Calculated properties

Formula & Space group & Theory & Result \\
\hline
cubic Al7 Pd16 Zr6 & Fm$\bar{3}$m, No. 225 & r²SCAN & ε$_2$ at 3 eV excluding the intraband (Drude) term 12; ε$_2$ at 5 eV excluding the intraband (Drude) term 6.3 \\
Ca8IrGa2 & C2/m & r²SCAN & average volume per atom 29.3 A^3/atom \\